At the r²SCAN level, the (10-10) surface plane of InZrSc (#194) (film thickness 8.6 Å) shows a γ_surf of 1.45 J/m².
According to BEEF-vdW, the (0 1 0) surface plane of Tl2Ag2USe4 (#12) (film thickness 6.3 Å) (remark: doubtful: it includes the strain energy of another functional's geometry) has a γ_surf of 0.53 J/m².
At the SevenNet-0 (machine-learned potential) level, the (1 1 0) surface plane of ZnRhHf2 (#123) (film thickness 11.6 Å) shows a γ_surf of 1.39 J/m².
According to r²SCAN, the (1 0 0) surface plane of NiCu2AsS4 (#121) (film thickness 5.2 Å) has a γ_surf of 0.52 J/m².
At the HSE06 level, the (0 1 0) surface plane of Sn2IrEu (#63) (film thickness 5.5 Å) (remark: doubtful: it includes the strain energy of another functional's geometry) shows a γ_surf of 0.74 J/m².
At the PBEsol level, the (11-20) surface of KPtF6 (R-3m) (3.8 Å film) shows a γ_surf of 0.08 J/m².
According to MS-PBEl, the (110) surface of MgLaCuZn (F-43m) (7.3 Å film) (remark: doubtful: it includes the strain energy of another functional's geometry) has a γ_surf of 0.94 J/m².
According to optB86b-vdW, the (11-20) surface plane of ZnSrSi (#194) (film thickness 8.5 Å) (remark: doubtful: it includes the strain energy of another functional's geometry) has a γ_surf of 1.09 J/m².